Calculated properties

We ran Boltzmann equation in the hybrid HSE06, with S's mass set to 79 on ordered Mg0.8Hg0.2S (#160) (temperature: 300, grain: 20, mass of: S, mass: 79.0) and found that its average lattice thermal conductivity at 300 K for a grain size of 20 nm (BTE, HSE06, atomic mass of one element changed) is 2.45 W/(m K).
We ran Boltzmann equation in the hybrid HSE06, with S's mass set to 79 on Cd4 O1 S3 (#215) (temperature: 300, grain: 20, mass of: S, mass: 79.0) and found that its average lattice thermal conductivity at 300 K for a grain size of 20 nm (BTE, HSE06, atomic mass of one element changed) is 1.66 W/(m K).
When Bi3 Mo2 O12 Sc1 (#15) (temperature: 300, grain: 20, mass of: Bi, mass: 73.0) is calculated with Boltzmann equation in the hybrid HSE06, with Bi's mass set to 73, the average lattice thermal conductivity at 300 K for a grain size of 20 nm (BTE, HSE06, atomic mass of one element changed) is 1.21 W/(m K).
We ran Boltzmann equation in the hybrid HSE06, with La's mass set to 88.9 on Be1 La2 O4 (#62) (temperature: 300, grain: 20, mass of: La, mass: 88.9) and found that its average lattice thermal conductivity at 300 K for a grain size of 20 nm (BTE, HSE06, atomic mass of one element changed) is 2.08 W/(m K).